Calculated properties

gas-phase dissociation AlH(NEtMe)⁺ → Al(NEtMe)⁺ + H
functional: ωB97M-V//ωB97X-D3(BJ)
remark: not checked against measurements
dissociation energy at 0 K: 3.15 eV

HNMe2 adsorbed on amorphous HfO2 with 6.7 F per nm², coverage 0.84 × 10¹⁴ cm⁻², molecular state
functional: r2SCAN+rVV10
remark: not checked against measurements; one small patch, and a learned potential made the glass; the surface is metastable, as it has a lower form; a bond of the surface opens
adsorption energy E_ads (negative = exothermic): -1.79 eV

AuCu3-type YSn3 (Pm-3m)
functional: TASK
remark: not checked against measurements
ballistic-limit conductance per cross-sectional area, current crossing the (001) plane: 0.849 ×10¹⁵ S/m²
ballistic-limit conductance per cross-sectional area, current crossing the (110) plane: 0.818 ×10¹⁵ S/m²
ballistic-limit conductance per cross-sectional area, current crossing the (111) plane: 0.811 ×10¹⁵ S/m²
mean ballistic G/A, averaged over all planes: 0.830 ×10¹⁵ S/m²

amorphous In-Ga-Zn oxide (In:Ga:Zn = 2:1:1), O atom (bonded to 3 In and 1 Zn at 2.02 to 2.21 Å), defect-free, quenched sample 1
functional: DFT-r2SCAN
remark: such values missed their lab check; a learned potential made the glass
¹⁷O quadrupole coupling C_Q (eQV_zz/h): 1.98 MHz
asymmetry parameter of the nuclear quadrupole interaction: 0.43

gaseous ScI, name: scandium monoiodide
functional: binary-encounter-Bethe (BEB) theory on Hartree-Fock orbitals with an ωB97M-V threshold
remark: not checked against measurements; Hartree-Fock's electronic state may differ from DFT's; a ground state's spin is unsure
total electron-impact ionization cross section at the peak: 10.7 Å²
electron energy at the peak of the ionisation cross section: 47 eV

Ge-N bond breaking by aqueous HF etchant on surface-oxidized Ge nitride (surface cluster model Ge(OH)3-NHGe(OH)3), 3 additional explicit water molecules, 1 M etchant, associative mechanism
functional: PBE0-D3(BJ)/SMD//B3LYP-D4
remark: this method missed its lab check; the change with temperature is unreliable
log10 of the per-bond transition state theory rate in s⁻¹ at 80 °C in 1 M etchant: 7.5

one P atom filling a single Zr vacancy 1.1 Å beneath the Si-terminated (021) facet of ZrSi2, axes c < a < b, P relaxes off the site
functional: r2SCAN+rVV10 on rescaled rev-vdW-DF2 geometries
remark: the same calculation in rev-vdW-DF2 missed its lab check on pure metals; a whole plane shifted sideways, so it may depend on the slab's size; metastable, as a structure with a displaced host atom lies lower
substitution energy of P for Zr (P referenced to gas-phase PH3 minus 3/2 H2, Zr to solid Zr): 3.38 eV

amorphous Si3N4 with 4.3 NH2 and 4.3 NH per nm², etch step (*N)3SiF + HCl(g) → (*N)2SiClF + *NH (HCl breaking the Si-N back bond), at the Si that starts bonded to F at 1.61, N at 1.74, N at 1.74 and N at 1.75 Å, whose 1.74 Å bond breaks, 1.16 nm² cell
functional: r2SCAN+rVV10
remark: one patch of a glass that a learned potential made; one site of one small amorphous model; the surface is metastable, as it has a lower form
energy of the highest occupied state of the initial slab, referenced to vacuum: -4.72 eV
E_LUMO − E_vac of the slab before reaction: -0.86 eV